Y6SnTe3S2 (space group C2/m) by r2SCAN+rVV10 => R(450 nm) 31 %, R(550 nm) 33 %, R(633 nm) 33 %, R(650 nm) 33 %
Sc2InAl2 (space group P4/mbm, no. 127) by r2SCAN => R(450 nm) 54 %, R(550 nm) 51 %, R(633 nm) 53 %, R(650 nm) 53 %
La2ScSi2 (space group P4/mbm, no. 127) by r2SCAN => R(450 nm) 44 %, R(550 nm) 51 %, R(633 nm) 51 %, R(650 nm) 50 %
Mg2RhIrSn4 (space group Amm2) by r2SCAN => R(450 nm) 48 %, R(550 nm) 51 %, R(633 nm) 55 %, R(650 nm) 55 %
Mg3AgAu2 (space group P-3m1, no. 164) by r2SCAN => R(450 nm) 85 %, R(550 nm) 85 %, R(633 nm) 82 %, R(650 nm) 81 %
Sr2ZnGeSi2 (space group P63/mmc, no. 194) by r2SCAN => R(450 nm) 35 %, R(550 nm) 39 %, R(633 nm) 42 %, R(650 nm) 43 %
Au5In2Sb2 (space group P-1, no. 2) by r2SCAN => R(450 nm) 77 %, R(550 nm) 80 %, R(633 nm) 82 %, R(650 nm) 82 %
Ni2CuZn8 (space group C2/m, no. 12) by r2SCAN => R(450 nm) 63 %, R(550 nm) 61 %, R(633 nm) 62 %, R(650 nm) 62 %